Formula  Symmetry  Case  Method  Quadrupole coupling eQVzz/h of ⁶⁹Ga [MHz]  Net spin on the atom (in its Voronoi cell) [electrons]
wurtzite gallium nitride  -  Li on the Ga site (LiGa), charge -1, spin 1/2, about C3v symmetry, nucleus: Ga with 4 N at 1.95 to 1.96 Å, 2.97 Å from the atom with the most spin  PBEsol on HSE06 geometries  2.90  -0.002
beta-gallium oxide  C2/m  Mn on the Ga site (MnGa), charge 0, spin 2, on the Ga site with 6 O at a mean 2.00 Å, about C1 symmetry, nucleus: Ga with 4 O at 1.83 to 1.87 Å, 3.28 Å from the atom with the most spin, mean of 2 alike  PBEsol on HSE06 geometries  14.7  0.004
IGZO  P2/m  vacancy–vacancy complex (VZn–VZn), Ga and Zn ordered in rows, charge -1, spin 1/2, about C1 symmetry, nucleus: Ga with 4 O at 1.83 to 1.88 Å, 3.96 Å from the atom with the most spin  r2SCAN on HSE06 geometries  -23.1  0.000